Simulation summary

Rh substituting for one Si atom in the outermost atomic layer of Si-terminated CoSi2(111), optimized geometry has Rh off its nominal site; RPBE on rescaled rev-vdW-DF2 geometries (remark: the same calculation in rev-vdW-DF2 missed its lab check on pure metals; the thin clean slab is slightly more stable with its upper planes slid); substitution energy (Rh taken from solid Rh, Si returned to solid Si) -0.12 eV; segregation energy (from the like site 6.1 Å deep, negative if this site is favored) -0.35 eV
Br_Si in WSi2(112) (tetragonal phase, Si termination, depth 4.4 Å); BEEF-vdW on rescaled rev-vdW-DF2 geometries (remark: the same calculation in rev-vdW-DF2 missed its lab check on pure metals); substitution energy (Br taken from gaseous HBr minus ½ H2, Si returned to solid Si) 4.42 eV
substitutional N at the Si site 2.1 Å below the Sc-terminated ScSi(010) surface, axes c < a < b; BEEF-vdW on rescaled rev-vdW-DF2 geometries (remark: the same calculation in rev-vdW-DF2 missed its lab check on pure metals; run without spin, though it may be magnetic); substitution energy (N taken from gaseous NH3 minus 3/2 H2, Si returned to solid Si) 1.40 eV; segregation energy (from the like site 5.4 Å deep, negative if this site is favored) -0.38 eV
substitutional Sn at a site 2.2 Å below the Ir(111) surface; BEEF-vdW on rescaled rev-vdW-DF2 geometries (remark: the same calculation in rev-vdW-DF2 missed its lab check on pure metals); substitution energy (Sn taken from solid α-Sn, Ir returned to solid Ir) 0.41 eV; segregation energy (from the like site 4.4 Å deep, negative if this site is favored) -0.29 eV